Calculated properties

crystal & system & functional & remark & result \\
\hline
extra Li atom in organosilicate glass (SiCOH) whose bridges are one-quarter CH2 & charge +1, mean over cells & r2SCAN meta-GGA & not checked against measurements; the glass is a bond-switching model & barrier to diffuse 10 Å from its lowest-energy site 0.67 eV \\
•Si≡C3 defect near the SiO2/4H-SiC(11-20) interface & 0.8 Å into the 4H-SiC from interface 2, total charge +1, reaction: Si-H → bare Si + H in a nearby bond & HISS & one path at one site in one model; the same calculation in HSE06 missed its lab check & barrier height for the reverse reaction 0.36 eV \\
AlN(0001) with NH2 on three of every four top Al atoms and NH3 on the fourth, with adsorbed H2O & coverage 1.00 per nm², intact & RPBE-D3//r²SCAN+rVV10 & not checked against measurements; the slab has an unscreened polarization field & adsorption energy E_ads (negative = exothermic) -0.32 eV \\
a-Al2O3 slab with 7.2 surface OH per nm² & reaction OH* + OctPO3H2 → C8H18O3P* + H2O (OctPO3H2 = octylphosphonic acid), 2.22 nm² cell & HSE06-D3(BJ)//r²SCAN+rVV10 & not checked against measurements; one patch of a glass that a learned potential made; the path is probably at a poor site; the slab has a lower form & overall reaction energy, separated reactants to separated products (annealed surface) -1.58 eV \\
amorphous Si3N4, surface groups: 4.3 NH2/nm² + 4.3 NH/nm² & reaction [C5H7O2]* + Ru(dmpd)2 → dmpd* + [C5H7O2]Ru(dmpd) (Ru(dmpd)2 = bis(2,4-dimethylpentadienyl)ruthenium) at a full inhibitor layer of acetylacetone (enol) (bound by Hacac + NH2* → C5H7O2* + NH3; 3.4 per nm²), 1.16 nm² cell, gas at 10 Pa & transition-state theory on r²SCAN+rVV10 & not checked against measurements; from a constrained structure, not a true saddle; its edge-sharing tetrahedra may be unusually reactive; one patch of a glass that a learned potential made; the slab has a lower form; with estimated vibrations & Arrhenius activation energy of the reaction from the adsorbed state at 250 °C 7.77 eV; log10(ν / s⁻¹) of the reaction out of the adsorbed state at 250 °C 12.9; log10 of the rate constant from the adsorbed state in s⁻¹ at 250 °C -62.0; log10 of the reactive uptake coefficient at 250 °C -75.4 \\
antipolar Pbca-Hf0.5Zr0.5O2 with 6.25% of the host cations replaced by yttrium and 6.25% by tantalum & stress-free, one quasi-random Hf14Zr14Y2Ta2O64 cell & HSE06 on r²SCAN+rVV10 geometries & not checked against measurements & relative energy (polar Pca2_1 phase = 0) -10.3 meV per formula unit \\
a-Si2N2O & reaction Si-N + H2O → Si-OH + H-N of one molecule with one Si-N bond, at one 1.75 Å bond picked as typical, with the attacked Si bonded to 1 O and 3 N, and the leaving N to 3 Si at angles of 87° and 134° to the bond & r²SCAN on r²SCAN+rVV10 geometries & barely checked against measurements; a learned potential made the glass; probably about 0.2 eV too low, to judge by coupled cluster on molecules; the attacked bond doesn't fully break & energy of the transition state with respect to the separated reactants (free molecule and glass) 2.73 eV \\
the gas-phase dissociative ionization e⁻ + ZnCl(NiPr2) → Zn(NiPr2)⁺ + Cl + 2 e⁻ & - & ωB97M-V//ωB97X-D3(BJ) & not checked against measurements; a ground state's spin is unsure & thermodynamic threshold (T = 0 K) 11.67 eV \\
the reaction TaCp(CO)* → Ta(Cp)* + CO* on N-terminated ε-TaN(10-11) & - & rev-vdW-DF2 & this method puts whole depositions too far uphill & reaction energy with each species adsorbed separately 1.08 eV \\
CH2-bridged OSG (SiCOH) with CH2 at 25% of the bridging sites (modeled as Si32C16O48H32) & one HF molecule, at one cell's lowest site, centred 2.03 Å from the nearest atom of the undisturbed glass, closest contact H to O 1.55 Å & r²SCAN+rVV10 & not checked against measurements; the glass is a bond-switching model & E_sol (vs. free gas, < 0 if bound) -0.58 eV; zero-point energy (ZPE) contribution to the energy of solution 0.07 eV \\
adsorbate-free Ru (0001) facet & N atom (in C6H14NSi; bonded to 2 C and Si) of reacted SiH3(NiPr2) (split into C6H14NSi (on Ru) and 3 × H (on Ru)), coverage 0.99 per nm² & PBEsol ΔSCF on r²SCAN+rVV10 geometries & its lab check passed, but had no case like this; other products may be lower & nitrogen 1s electron binding energy below the Fermi level after calibration against a single experimental peak 397.94 eV \\
α-cristobalite SiO2 (101) with silanol number αOH = 4.9 nm⁻² (single silanols) & Zr atom (bonded to 4 F, and to 2 O of the surface) of intact adsorbed ZrF4, coverage 0.61 per nm² & HSE06 ΔSCF on r²SCAN+rVV10 geometries & its lab check passed, but had no case like this; its calibration, in a metal, may not carry over; less sure for a transition metal in a compound & Zr 3d5/2 BE (vs. E_vac of the adsorbate-free surface, one-point calibration to experiment) 189.35 eV \\
SiCl3CH2CHCH2 adsorption on Ni-terminated δ-Ni2Si(100), axes ordered b < a < c & - & r²SCAN+rVV10//rev-vdW-DF2 & the same calculation in rev-vdW-DF2 missed its lab check & E_ads (negative if bound) -2.02 eV; formation energy referenced to gas-phase CH4, SiH4, HCl and H2 -1.36 eV \\
the gas-phase dissociative electron attachment e⁻ + MoEtCl → MoCl⁻ + C2H5 & - & ωB97M-V//ωB97X-D3(BJ) & not checked against measurements; a ground state's spin is unsure & thermodynamic threshold (T = 0 K) 1.34 eV \\
amorphous In-Ga-Zn oxide (In:Ga:Zn = 2:2:1) & In atom (neighbours O at 2.02, 2.06, 2.15, 2.22 and 2.53 Å; nearest metal Ga at 2.98 Å; 3.55 Å from the defect) at interstitial H (charge +1; as a hydroxyl; nearest metals Ga at 2.3 Å, Ga at 2.5 Å, Zn at 2.6 Å, In at 2.7 Å and Zn at 3.2 Å) & r²SCAN ΔSCF & not checked against measurements; a learned potential made the glass; without the cell's charged background, about 0.2 eV higher per unit of positive charge & In 3d chemical shift in binding energy, referenced to the average of all In sites in the defect-free film 0.68 eV \\
NH2/H-terminated Si(100)-(2×1) (one of each per dimer, all NH2 on the same side of the dimer row) & C atom (in C2H4O2; bonded to 2 O and C, and to Si of the surface) of reacted acetic acid (inserted into a surface Si-Si bond), coverage 0.85 per nm² & PBEsol ΔSCF on r²SCAN+rVV10 geometries & other products may be lower & C 1s BE (vs. E_vac of the adsorbate-free surface, one-point calibration to experiment) 291.37 eV \\